Calculated properties

With r2SCAN+rVV10, we obtain for germanium and cerium co-doped Hf0.5Zr0.5O2, antipolar orthorhombic phase (Pbca), at 3.12% and 3.12% of cation sites, respectively (stress-free, one quasi-random Hf15Zr15GeCeO64 cell) (remark: not checked against measurements) a shortest edge of the pseudocubic cell of 5.021 Å, a middle edge of the pseudocubic cell of 5.071 Å and a longest edge of the pseudocubic cell of 5.236 Å. With r2SCAN, we obtain for a substitutional Ni impurity at the Hf site in hafnon (HfSiO4) (net spin 2 μB at charge 0 and 3 μB at charge -1) (remark: one charge would lose its carrier to a band) a mass-weighted displacement ΔQ between the charge states (0/-1) of 6.70 amu^½ Å and a largest displacement of an atom between the charge states (0/-1) of 0.95 Å.